First-principles data

## MoO2(CH3)Cl(a) → MoO2Cl(a) + CH3(a) on the molybdenum (321) surface
rev-vdW-DF2 results
remark: the barrier may be too low, as DFT didn't follow the whole path
length of the breaking Mo-C bond in the transition state: 2.97 Å
TS imaginary mode frequency with a frozen slab (absolute value): 160 cm-1
net Bader charge of the adsorbate at the transition state: -2.37 e
ΔE_ZPE‡ for the forward reaction: -0.04 eV